First-principles data

[r²SCAN] YPtGeSi (Cmcm, no. 63): average Y Bader charge = 1.76 e, average Pt Bader charge = -2.21 e, average Ge Bader charge = -0.68 e, average Si Bader charge = 1.13 e
[r²SCAN+rVV10] La6CBi3 (P21/c, no. 14): average La Bader charge = 1.18 e, average C Bader charge = -2.09 e, average Bi Bader charge = -1.65 e
[r²SCAN+U] Ca3Cr2O7 (I4/mmm): effective hole mass parallel to the ab plane = 1.6 m0
[r²SCAN] AgPu4O12 (C2/m, no. 12): magnetic moment per atom = 0.4 Bohr magnetons per atom
[r²SCAN] Sr2Ni4InAs3 (P-4m2, no. 115): electric field gradient (EFG) Vzz at strontium nuclei = -2.46 ×10²¹ V/m², electric field gradient asymmetry η at the strontium nucleus = 0.82, magnitude of CQ(Sr) = 18.1 MHz, highest NQR transition frequency for Sr = 2.85 MHz, electric field gradient (EFG) Vzz at indium nuclei = -14.1 ×10²¹ V/m², electric field gradient asymmetry η at the indium nucleus = 0.00
[r²SCAN shifted to the HSE06 gap] Ag3Bi3ZrS8 (R-3m, no. 166): index of refraction at 589 nm for light polarized perpendicular to the c-axis = 4.94, index of refraction along c at a wavelength of 589 nm = 3.70
[r²SCAN] Pt2RhSb (P4/mmm): bare conduction-electron plasma energy Ep = 2.84 eV, energy of the lowest plasmon mode = 22.51 eV, solar absorptance at zero transmittance = 43 %, VLT (10 nm film) = 11 %, width of the hyperbolic frequency range = 0.00 eV, average interband contribution to Im(ε) in the 800–2500 nm range = 21
[r²SCAN] CsC2AsH6Se2 (C2/c, no. 15): average electron effective mass = 0.65 m0
[r²SCAN] Co3Rh2Pt2 (C2/m): C44 = 138 GPa, C55 = 82.8 GPa, C66 = 141 GPa, C15 = -27.8 GPa, C25 = -7.6 GPa, C35 = 48.5 GPa
[r²SCAN+rVV10] In2GaBr3 (Immm, no. 71): energy above the convex hull = 122 meV/atom, cohesion energy = 2.72 eV/atom, crystallographic density Dx = 4.48 g/cm^3
[r²SCAN] CaSbAsO6 (P-31c, no. 163): energy above the convex hull = 15 meV/atom, cohesion energy = 4.71 eV/atom, crystallographic density Dx = 4.94 g/cm^3, E_form (SOC) = -1.983 eV/atom
[r²SCAN] Sr2Ga7Si (P-4m2, no. 115): K0 = 60 GPa